First-principles data

Formula & System & Theory & Remark & Result \\
\hline
gas-phase reaction Al(CH3CH(CH2)CH3)Cl2 → AlHCl2 + CH3C(CH2)CH3 & - & ωB97M(2)//PBE0-D3(BJ) & the same calculation in ωB97M-V missed its lab check on main-group barriers & activation enthalpy at 298 K (one step) 122.7 kJ/mol \\
gas-phase reaction SiH3(vinyl) → SiH2 + C2H4 & - & ωB97M(2)//PBE0-D3(BJ) & not checked against measurements & activation enthalpy at 298 K (one step) 285.7 kJ/mol \\
the gas-phase reaction Ta(OEt)5 + H2O → Ta(OH)(OEt)4 + EtOH & - & PBE0-D3(BJ) & not checked against measurements; the saddle lies below the separated products; the reactants first form a complex; the barrier from the reactants' complex may be much higher & activation enthalpy at 298 K (one step, from separated reactants) -18.4 kJ/mol; activation entropy at 298 K and 1 bar (one step, from separated reactants) -169 J/(mol K) \\
the gas-phase reaction Hf(CH3O)(MeCp)2(CH3) + C6H5OH → Hf(OC6H5)(MeCp)2(CH3) + CH3OH & second reactant: a molecular model of a phenolic hydroxyl; surface modeled: an oxidised carbon mask, or a resist & PBE0-D3(BJ)//ωB97X-D3(BJ) & not checked against measurements & activation enthalpy at 298 K (from separated reactants, singlet path) -8.9 kJ/mol \\
gas-phase reaction La(iPrCp)3 + HF → La(iPrCp)2F + iPrCpH & - & PBE0-D3(BJ) & not checked against measurements; the saddle lies below the separated products; the reactants first form a complex; the barrier from the reactants' complex may be much higher & activation enthalpy at 298 K (one step, from separated reactants) -23.2 kJ/mol; activation entropy at 298 K and 1 bar (one step, from separated reactants) -140 J/(mol K) \\
protolytic elimination of HF from MoF$_6$ + CH$_3$OH to form Mo(CH$_3$O)F$_5$ in the gas phase & - & PW6B95-D3(BJ)//ωB97X-D3(BJ) & the same calculation in ωB97M-V missed its lab check on activation energies & activation enthalpy at 298 K (from separated reactants, singlet path) 37.8 kJ/mol \\
addition WOCl$_4$(g) + HI(g) → W(OH)Cl$_4$I(g) & - & CCSD(T)//ωB97X-D3(BJ) & not checked against measurements; its basis overbinds saddles with such heavy atoms, so the barrier is probably too low & activation enthalpy at 298 K (from separated reactants, singlet path) 95.1 kJ/mol \\
the gas-phase protolysis HfCl4 + HCOOH → Hf(HCOO)Cl3 + HCl & - & CCSD(T)//ωB97X-D3(BJ) & the same calculation in ωB97M-V missed its lab check on activation energies; its basis overbinds saddles with such heavy atoms, so the barrier is probably too low & activation enthalpy at 298 K (from separated reactants, singlet path) 3.3 kJ/mol \\
the gas-phase reaction Al(iPr)Cl2 → AlHCl2 + propene & - & PBE0-D3(BJ) & the same calculation in ωB97M-V missed its lab check & activation enthalpy at 298 K (one step) 140.9 kJ/mol; activation entropy at 298 K and 1 bar (one step) -14 J/(mol K) \\
gas-phase conversion of Si(OCH$_3$)$_4$ to CH$_3$OSi(OCH$_3$)(SiH$_3$)OCH$_3$ via silylation by Si$_2$H$_6$ with release of SiH$_3$OCH$_3$ & - & PW6B95-D3(BJ)//ωB97X-D3(BJ) & not checked against measurements & activation enthalpy at 298 K (from separated reactants, singlet path) 164.3 kJ/mol \\
protolytic elimination of HBr from NbBr$_5$ + HCl to form NbBr$_4$Cl in the gas phase & - & r2SCAN-D4//ωB97X-D3(BJ) & the same calculation in ωB97M-V missed its lab check on activation energies & activation enthalpy at 298 K (from separated reactants, singlet path) 7.1 kJ/mol \\
gas-phase reaction Mo(cyclo[CH2CHCHCHCHCHCH])(CO)2 + HOSiH2OSiH2OH → MoH(cyclo[CH2CHCHCHCHCHCH])(OSiH2OSiH2OH)(CO)2 & second reactant: a molecular model of a pair of neighbouring silanols; surface modeled: silica & r2SCAN-D4//ωB97X-D3(BJ) & not checked against measurements; a proton relay through the neighboring OH wasn't searched, and can be far lower & activation enthalpy at 298 K (from separated reactants, singlet path) -30.4 kJ/mol \\